Calculated properties

compound & symmetry & case & theory & remark & result & lab value \\
\hline
CsCl-type ruthenium monoaluminide & - & under uniaxial strain of +1.6% in the [001] direction, other dimensions fixed & PBE & without LO-TO splitting & highest zone-center phonon 301 cm-1 & - \\
orthorhombic Mo$_2$IrCu & Pmm2 & at 4 GPa & PBEsol & - & volume 13.8 Å³/atom & - \\
rhombohedral Na$_3$Ni$_3$MnO$_8$ & R$\bar{3}$m & - & PBE+U & - & volume 11.0 Å³/atom & - \\
beta-gallium sesquioxide & - & under biaxial strain of -0.75% in the (010) plane & PBEsol & - & longest distance from Ga to its first shell of neighbours 2.078 Å; strain normal to the (010) plane 0.460 % & - \\
B4 magnesium monoxide & - & under uniaxial strain of +2.4% in the [0001] direction, other dimensions fixed & HSE06@PBE & - & calculated smallest direct gap 5.018 eV & unstrained MgO (magnesia, Fm-3m): band gap = 7.8 eV \\
In4GaAs5 & I-4m2 & - & PET-OMAD-S (machine-learned potential) & - & elastic constant C44 34.48 GPa; Poisson's ratio (Hill average) 0.295; Vickers hardness (empirical estimate) 3.855 GPa; longitudinal speed of sound in a polycrystal 3.981 km/s; transverse speed of sound in a polycrystal 2.148 km/s; elastic Debye temperature 237.6 K & - \\
trigonal CuBiTe$_2$ & P3m1 & - & PBE & - & volume 33.6 Å³/atom & - \\
Hf3ZrO8 & Pmm2 & - & PBE & - & formation energy -3.49 eV/atom & - \\
cubic LiMg$_2$Pt & Fm$\bar{3}$m & under biaxial strain of +1% in the (001) plane & PBE & - & volume 16.9 Å³/atom & - \\
hexagonal HfC (hafnium(IV) carbide) & P6$_3$mc & (0001) in-plane biaxial strain of -1.5%, no out-of-plane cell relaxation & PBE & - & mean distance to the nearest neighbour 2.140 Å; shortest distance from C to its first shell of neighbours 2.125 Å; longest distance from C to its first shell of neighbours 2.185 Å & - \\
rhombohedral LuAlO$_3$ (lutetium orthoaluminate) & R3c & - & mBJ & - & calculated smallest direct gap 7.291 eV & - \\
trigonal CrMoC & P3m1 & - & SevenNet-l3i5 (machine-learned potential) & without LO-TO splitting & highest zone-center phonon 632 cm-1 & - \\
cubic Si$_3$C$_5$ & P$\bar{4}$3m & (001) in-plane biaxial strain of -2.25%, no out-of-plane cell relaxation & HSE06@PBE & - & calculated smallest direct gap 2.149 eV & - \\
orthorhombic Al$_3$B$_3$N$_4$P$_2$ & Amm2 & - & vdW-DF-cx & - & calculated band gap 0.89 eV & - \\
hexagonal K$_5$AgTe$_3$ & P$\bar{6}$2m & - & LDA & doubtful & hole mass (harmonic mean over directions) 1.526 m_e & - \\
magnetite (triiron tetraoxide) & Fd$\bar{3}$m & - & PBE & - & density of states within about 0.4 eV of the Fermi level 0.431 states/eV per atom; spin polarisation near the Fermi level -82.97 %; largest spin moment on one atom 4.055 μB & ordered moment = 3.7 μB (powder, for Fe, 298 K, B (octahedral) site, room temperature uncertain) \\